Simulation summary

compound, space group, system, functional, lowest optical phonon frequency at Γ (imaginary shown as negative) [cm^-1]
NaGaSe2, I4/mcm, -, r²SCAN, 63.95
Na3LiS4, "P-6m2, no. 187", -, GGA-PBEsol, -54.18
WMoTe4, -, "2D sheet, strained +1.6% along both in-plane axes", Stillinger-Weber (force field), 87.42
K4ZnP2, "R-3m, no. 166", "biaxial ε_∥ = +0.5%, (0001) plane", GGA-PBEsol, 51.51